Formula & Space group & System & Theory & Remark & Result & measured \\
\hline
HfN & P63/mmc & (10-10) surface, 5.4 Å film & rev-vdW-DF2 & doubtful & work function 3.91 eV & HfN (Fm-3m): work function = 3.7 eV \\
trigonal InSiTe$_3$ & No. 162 & free-standing 2D crystal, 3 monolayers & GAM & - & ionization energy 5.02 eV & - \\
tetragonal Y$_5$Ru$_4$Ga & No. 123 & - & GAM & doubtful: it includes the strain energy of another functional's geometry & formation energy -0.25 eV per atom & - \\
tetragonal Ta$_5$VSn$_2$ & No. 115 & point defect Mo$_{V}$, 1-in-4 replacement & r²SCAN+rVV10 & - & substitution energy -0.27 eV & - \\
monoclinic Ba$_6$S$_5$Te & No. 12 & point defect Bi$_{Te}$, 1-in-4 replacement & EV93 & doubtful: differences from other cells or methods may come from unequal k-meshes, smearings or other settings & largest spin moment on one atom 0.362 μB & - \\
monoclinic SnGeSSe$_3$ & No. 12 & point defect V$_{Se}$ (q = 0) (site 3 of 3), 24-atom host supercell & vdW-DF-cx & - & computed gap between filled and empty levels 0.000 eV & - \\
orthorhombic La$_2$Au$_3$Cu & No. 25 & point defect Pt$_{Au}$ (next to 3 Au), 1-in-12 replacement & MACE-MPA-0 (machine-learned potential) & - & substitution energy -0.43 eV & - \\
orthorhombic Ge$_3$Si$_2$ & No. 44 & point defect Al$_{Si}$ (site 2 of 4), 1-in-20 replacement & DFT (PBEsol) & - & substitution energy 0.46 eV & - \\
MnPt$_2$Al & - & (110)-cut slab, film thickness ~12 Å & BEEF-vdW & not the ground state & density of states within about 0.2 eV of the Fermi level 0.433 states/eV per atom; spin polarisation near the Fermi level -19.57 %; largest spin moment on one atom 4.114 μB & - \\
tetragonal ZrMoN & No. 129 & (100) surface plane, 4.8-Å-thick slab & DFT (r2SCAN) & - & density of states within about 0.2 eV of the Fermi level 0.941 states/eV per atom & - \\
orthorhombic Ga$_3$AlP$_2$As$_2$ & No. 42 & - & DFT (r2SCAN) & - & volume 21.5 Å³ per atom & - \\
orthorhombic Ti$_3$Rh$_6$Sn$_2$Ge & No. 71 & - & PET-OMAD-S (machine-learned potential) & - & transverse speed of sound in a polycrystal 2.757 km/s; elastic Debye temperature 374.8 K & - \\
monoclinic Ge$_4$SSe$_2$Te & No. 6 & free-standing 2D crystal, 3 monolayers & hybrid DFT (HSE06) & - & computed band gap 1.39 eV & - \\
MoNi8 & I4/mmm & neutral Mo-on-Ni antisite (next to 2 Mo and 10 Ni), 27-atom cell & GAM & - & density of states within about 0.4 eV of the Fermi level 1.210 states/eV per atom & - \\
orthorhombic ScNbB$_3$ & No. 63 & - & PET-MAD-S 1.6 (machine-learned potential) & without LO-TO splitting & highest zone-center phonon 691 cm⁻¹ & - \\
tetragonal ScTiTaO$_6$ & No. 102 & - & SevenNet-0+D3(BJ) (machine-learned potential) & without LO-TO splitting & highest zone-center phonon 804 cm⁻¹ & - \\
trigonal AgCu$_4$Al$_3$ & No. 156 & - & hybrid DFT (HSE06) & - & density of states within about 0.4 eV of the Fermi level 0.239 states/eV per atom & - \\
ScTi4Rh5 & P4/mmm & neutral Ti-on-Rh antisite (site 2 of 3), 40-atom cell, from the pure elements & AM05 & doubtful: it includes the strain energy of another functional's geometry & formation energy 1.78 eV & - \\
tetragonal MgCu$_2$SiSe$_4$ & No. 121 & - & DFT (PBEsol) & - & elastic constant C13 56.72 GPa; elastic constant C33 82.55 GPa; elastic constant C44 33.11 GPa; Poisson's ratio (Hill average) 0.342; longitudinal speed of sound in a polycrystal 4.588 km/s; transverse speed of sound in a polycrystal 2.249 km/s & - \\
Nb$_2$RhS$_6$ & - & point defect V$_{Rh}$ (q = 0) in a sheet, vs. pure elements, 45 atoms/cell & PET-MAD-S 1.6 (machine-learned potential) & - & formation energy 2.70 eV & - \\
orthorhombic Sr$_8$ZnAg & No. 65 & - & hybrid DFT (HSE06) & - & volume 46.0 Å³ per atom & - \\
monoclinic Pd$_5$Ni$_7$ & No. 12 & - & MEAM (force field) & - & shear modulus (Hill average) 66.03 GPa; Young's modulus (Hill average) 177.2 GPa; Poisson's ratio (Hill average) 0.342; longitudinal speed of sound in a polycrystal 5.191 km/s; transverse speed of sound in a polycrystal 2.544 km/s; elastic Debye temperature 363.8 K & - \\
tetragonal Fe$_5$Sb$_4$ & No. 87 & (110) surface plane, 19.6-Å-thick slab & DFT (PBEsol) & - & work function 4.51 eV & - \\
trigonal HfZr$_3$Se$_6$Te$_2$ & No. 156 & point defect P$_{Se}$ (site 2 of 6), 1-in-18 replacement & r²SCAN+D3(BJ) & - & substitution energy 1.58 eV & - \\